## bare Ru(0001) slab, reaction [C12H28NSi]* + HfCl4 → Cl* + [C12H28NSi]HfCl3* at a full inhibitor layer of (dimethylamino)dimethyl(octyl)silane (bound by SiMe2(nOct)(NMe2) → SiC12H28N* + ½ H2; 1.9 per nm²), surface cell area 1.57 nm²
r2SCAN+rVV10 results
remark: an unconfirmed saddle
reacting Hf-N distance at the transition state: 2.17 Å
reacting Hf-Cl distance at the transition state: 3.58 Å
reacting Cl-Ru distance at the transition state: 2.51 Å

## clean (110) surface of NiAl, reaction Hf(NMe2)4 → Hf(NMe2)3* + NMe2* (Hf(NMe2)4 = tetrakis(dimethylamido)hafnium) at a full inhibitor layer of butanethiol (bound by BuSH → C4H9S* + ½ H2; 6.5 per nm²), less one molecule per cell,, surface cell area 0.92 nm²
r2SCAN+rVV10 results
remark: a surface atom is drawn up, over an unknown barrier; an inhibitor lifts off the surface, over an unknown barrier; an unconfirmed saddle; includes a rearrangement of the surface; the inhibitors move aside, over an unknown barrier; the reference layer relaxed to a lower form
reacting Hf-N distance at the transition state: 2.71 Å
reacting N-Ni distance at the transition state: 1.81 Å

## bare Cu(111) slab, reaction [C5H4N]* + HfCp2Me2 → Me* + [C5H4N]Hf(C5H5)2Me* (HfCp2Me2 = bis(cyclopentadienyl)dimethylhafnium) at a full inhibitor layer of pyridine (bound by pyridine → C5H4N* + ½ H2; 4.7 per nm²), less one molecule per cell,, surface cell area 1.48 nm²
r2SCAN+rVV10 results
remark: an unconfirmed saddle
reacting Hf-N distance at the transition state: 2.38 Å
reacting Hf-C distance at the transition state: 2.62 Å
reacting C-Cu distance at the transition state: 2.30 Å

## bare W(110) slab, reaction Hf(NMe2)4 → Hf(NMe2)3* + NMe2* (Hf(NMe2)4 = tetrakis(dimethylamido)hafnium) at a full inhibitor layer of tris(dimethylamino)(methyl)silane (bound by SiMe(NMe2)3 → SiC5H15N2* + C2H6N*; 1.3 per nm²), surface cell area 1.48 nm²
r2SCAN+rVV10 results
remark: the inhibitors move aside, over an unknown barrier
reacting Hf-N distance at the transition state: 2.71 Å
reacting N-W distance at the transition state: 2.21 Å